* orthorhombic Ti3Fe (Immm): r²SCAN a-axis lattice constant 3.015 angstrom, unit-cell parameter b 4.415 angstrom, c-axis lattice parameter 8.912 angstrom, crystal density 5.583 g/cc, average distance from each atom to its closest neighbor 2.523 angstrom
* orthorhombic BAlAs2 (Pmm2), biaxially strained by -1.5% in the (001) plane: HSE06 a-axis lattice constant 3.606 angstrom, unit-cell parameter b 11.19 angstrom, c-axis lattice parameter 5.221 angstrom, crystal density 4.439 g/cc, average distance from each atom to its closest neighbor 2.182 angstrom, d_min(As–first shell) 2.083 angstrom
* monoclinic SrGa2O4 (P21): r²SCAN a-axis lattice constant 5.316 angstrom, unit-cell parameter b 8.986 angstrom, c-axis lattice parameter 8.492 angstrom, crystal density 4.777 g/cc, average distance from each atom to its closest neighbor 1.931 angstrom, β angle of the conventional unit cell 93.75 °
* BaMgO2 (P4/nmm), at 4 GPa: HSE06 a-axis lattice constant 3.885 angstrom, c-axis lattice parameter 7.663 angstrom, crystal density 5.558 g/cc, average distance from each atom to its closest neighbor 2.156 angstrom, d_min(Mg–first shell) 2.004 angstrom, maximum first-shell bond length around magnesium 2.037 angstrom
* Cu2GeS3 (Imm2), -1.2% uniaxial strain along [001]: r²SCAN a-axis lattice constant 3.772 angstrom, unit-cell parameter b 11.14 angstrom, c-axis lattice parameter 5.213 angstrom, crystal density 4.487 g/cc, average distance from each atom to its closest neighbor 2.245 angstrom, d_min(Cu–first shell) 2.270 angstrom; vs measured: unstrained Cu2GeS3 (α, tetragonal): density 4.46 g/cm³ (experimental)
* monoclinic Sn7GeAs8Se8 (P2): r2SCAN+D3(BJ) a-axis lattice constant 5.352 angstrom, unit-cell parameter b 11.95 angstrom, c-axis lattice parameter 10.83 angstrom, crystal density 5.117 g/cc, average distance from each atom to its closest neighbor 2.490 angstrom, β angle of the conventional unit cell 90.00 °
* In3AlBi4 (Pm): r²SCAN a-axis lattice constant 7.732 angstrom, unit-cell parameter b 4.693 angstrom, c-axis lattice parameter 8.130 angstrom, crystal density 6.795 g/cc, average distance from each atom to its closest neighbor 2.842 angstrom, β angle of the conventional unit cell 90.01 °
* Ba2Cu3S5 (Cmmm): r²SCAN a-axis lattice constant 4.630 angstrom, unit-cell parameter b 23.79 angstrom, c-axis lattice parameter 4.355 angstrom, crystal density 4.331 g/cc, average distance from each atom to its closest neighbor 2.431 angstrom